First-principles data

compound & case & theory & remark & vertical level above valence band of amorphous Si3N4 (charge 0 to +1) [eV] & relaxation energy after the vertical transition (charge 0 to +1) [eV] & mass-weighted displacement ΔQ between the charge states (+1/0) [amu^½ Å] \\
\hline
an N vacancy near the interface of SiO2 on Si3N4 & 0.3 Å into the amorphous Si3N4 from interface 2, at a site bonded to 3 Si & HSE06 & one site in one model; a metastable level; this method missed its lab check; includes rebonding & 0.32 & 3.00 & 7.0 \\